First-principles data

crystal, space group, system, functional, remark, result
tetragonal ordered Si0.5Ge0.5O2, "I-4, No. 82", -, hybrid DFT (HSE06), -, onset of strong absorption (10 per μm) 7.943 eV; reflectance at 589 nm 3.700 %; refractive index at 589 nm 1.476; extinction coefficient at 589 nm 0.000; refractive index at 193 nm 1.606
triclinic WSI4, "P-1, No. 2", -, HSE12s, -, onset of strong absorption (10 per μm) 1.346 eV; reflectance at 589 nm 28.25 %; refractive index at 589 nm 2.793; extinction coefficient at 589 nm 1.087; refractive index at 193 nm 1.722; extinction coefficient at 193 nm 1.275
monoclinic AgLi5O4, "C2/m, No. 12", -, DFT (r2SCAN), -, onset of strong absorption (10 per μm) 2.323 eV; reflectance at 589 nm 21.86 %; refractive index at 589 nm 2.753; extinction coefficient at 589 nm 0.078; refractive index at 193 nm 1.476; extinction coefficient at 193 nm 0.803
YMoN3, Ama2, -, DD-r2SCANH, -, onset of strong absorption (10 per μm) 2.928 eV; reflectance at 589 nm 24.55 %; refractive index at 589 nm 2.965; extinction coefficient at 589 nm 0.000; refractive index at 193 nm 2.446; extinction coefficient at 193 nm 1.731
KSrP, P4/nmm, -, TASK, -, onset of strong absorption (10 per μm) 3.749 eV; reflectance at 589 nm 12.88 %; refractive index at 589 nm 2.120; extinction coefficient at 589 nm 0.000; refractive index at 193 nm 1.424; extinction coefficient at 193 nm 1.434
double perovskite TaAlSr2O6, "Fm-3m, No. 225", -, DFT (PBEsol), -, onset of strong absorption (10 per μm) 4.405 eV; reflectance at 589 nm 14.86 %; refractive index at 589 nm 2.254; extinction coefficient at 589 nm 0.000; refractive index at 193 nm 1.990; extinction coefficient at 193 nm 0.606
Sc2PbZrO6, R3, -, mTASK, -, onset of strong absorption (10 per μm) 5.025 eV; reflectance at 589 nm 12.57 %; refractive index at 589 nm 2.098; extinction coefficient at 589 nm 0.000; refractive index at 193 nm 2.961; extinction coefficient at 193 nm 0.794
rhombohedral Ag3LiNa2C6, "R32, No. 155", -, DFT (PBEsol), doubtful: two programs disagree under PBEsol, onset of strong absorption (10 per μm) 2.771 eV; reflectance at 589 nm 15.54 %; refractive index at 589 nm 2.301; extinction coefficient at 589 nm 0.000
rhombohedral SrAsH, "R3m, No. 160", "(0001)-plane biaxial strain: +1.5%, cell clamped out of plane", r2SCAN+rVV10, -, onset of strong absorption (10 per μm) 2.192 eV; reflectance at 589 nm 29.17 %; refractive index at 589 nm 3.322; extinction coefficient at 589 nm 0.280; refractive index at 193 nm 1.782; extinction coefficient at 193 nm 1.850
CSe, Pnma, at 0.5 GPa, mBJ, -, onset of strong absorption (10 per μm) 3.636 eV; reflectance at 589 nm 11.63 %; refractive index at 589 nm 2.035; extinction coefficient at 589 nm 0.000; refractive index at 193 nm 0.859; extinction coefficient at 193 nm 0.621
Li9NSe3, Pm-3m, on the lattice of Li9NS3, HLE16, -, onset of strong absorption (10 per μm) 4.925 eV; reflectance at 589 nm 12.90 %; refractive index at 589 nm 2.121; extinction coefficient at 589 nm 0.000; refractive index at 193 nm 2.877; extinction coefficient at 193 nm 1.734
rhombohedral HfBi2CaO6, "R3, No. 146", external pressure of 8 GPa, DFT (r2SCAN), -, onset of strong absorption (10 per μm) 3.635 eV; reflectance at 589 nm 17.70 %; refractive index at 589 nm 2.452; extinction coefficient at 589 nm 0.000; refractive index at 193 nm 2.358; extinction coefficient at 193 nm 1.575
orthorhombic CuAsN2, "Fdd2, No. 43", I-42d site ordering, DFT (r2SCAN), -, onset of strong absorption (10 per μm) 2.046 eV; reflectance at 589 nm 29.98 %; refractive index at 589 nm 3.330; extinction coefficient at 589 nm 0.525; refractive index at 193 nm 2.245; extinction coefficient at 193 nm 1.407
monoclinic TiSeS4, "P2/m, No. 10", (100) in-plane biaxial strain of -1.2%, HSE06+D3, -, onset of strong absorption (10 per μm) 1.557 eV; reflectance at 589 nm 50.71 %; refractive index at 589 nm 4.023; extinction coefficient at 589 nm 2.723; refractive index at 193 nm 1.416; extinction coefficient at 193 nm 2.606
CaBeZn2S4, I-42m, -, hybrid DFT (HSE06), -, onset of strong absorption (10 per μm) 4.479 eV; reflectance at 589 nm 15.58 %; refractive index at 589 nm 2.304; extinction coefficient at 589 nm 0.000; refractive index at 193 nm 2.919; extinction coefficient at 193 nm 1.953
tetragonal ordered Mg0.25Cd0.5Hg0.25S, "I-42m, No. 121", -, hybrid DFT (HSE06), -, onset of strong absorption (10 per μm) 3.685 eV; reflectance at 589 nm 17.22 %; refractive index at 589 nm 2.418; extinction coefficient at 589 nm 0.004; refractive index at 193 nm 2.493; extinction coefficient at 193 nm 1.105